DFT results

Compound & Symmetry & System & Functional & Remark & Solute–vacancy binding enthalpy at 0 K (positive when the pair is bound) [eV] \\
\hline
rhodium aluminide (RhAl) & Pm-3m & Cd diffusion by exchange with a vacancy, Rh-site substitutional–vacancy pair, vacancy also on the Rh site & optB86b-vdW on r2SCAN geometries & not checked against measurements; may not be converged with the cell's size & 0.22 \\
titanium monosilicide (TiSi) & Pnma & Pt diffusion by exchange with a vacancy, substituting for Si, with an Si vacancy partner, cell setting b < c < a & RPBE on r2SCAN geometries & not checked against measurements & 0.24 \\
niobium disilicide (NbSi$_{2}$) & P6$_{2}$22 & Ru diffusion by exchange with a vacancy, Nb-site substitutional–vacancy pair, vacancy also on the Nb site & optB86b-vdW on r2SCAN geometries & not checked against measurements & 0.34 \\
TaC & Fm-3m & La migration by the vacancy mechanism, on Ta's site, paired with a vacancy of Ta & r2SCAN & not checked against measurements & -0.03 \\
divanadium nitride (V$_{2}$N) & P-31m & Fe diffusion by exchange with a vacancy, replacing vanadium, with a vanadium-site vacancy as its partner & PBEsol on r2SCAN geometries & not checked against measurements & 0.42 \\
diniobium nitride (Nb$_{2}$N) & P-31m & Mg diffusion by exchange with a vacancy, Nb-site substitutional–vacancy pair, vacancy also on the Nb site & r2SCAN & not checked against measurements & 0.06 \\
niobium nitride (NbN) & P-6m2 & Ag diffusion by exchange with a vacancy, N-site substitutional–vacancy pair, vacancy also on the N site & RPBE on r2SCAN geometries & not checked against measurements; the host rearranges differently round the pair and the lone vacancy & 0.79 \\